reaction H2O* + Cl* → HCl* + OH* on the Co(0001) surface by harmonic transition-state theory on rev-vdW-DF2 (remark: this method missed its lab check on barriers) → log10 of the forward rate constant in s⁻¹ (200 °C, per site at unit coverages) 1.3, log10 of the forward rate constant in s⁻¹ (300 °C, per site at unit coverages) 3.4, log10 of the forward rate constant in s⁻¹ (400 °C, per site at unit coverages) 4.9, log10 of the backward rate constant in s⁻¹ (300 °C, per site at unit coverages) 12.1